| formula | case | theory | remark | core-level I 3d5/2 binding-energy shift (relative to I bonded to Ti in gaseous titanium tetraiodide, after adding the adsorbate-free surface's work function) [eV] |
|---|---|---|---|---|
| clean Ir(111) | I atom (bonded to Ti, and to Ir of the surface) of intact adsorbed TiI4, at a coverage of 0.98/nm² | RPBE ΔSCF on r2SCAN+rVV10 geometries | not checked against measurements; partly dissociated, with a bond stretched by over 18%; at best metastable, as a reacted form is lower | -1.21 |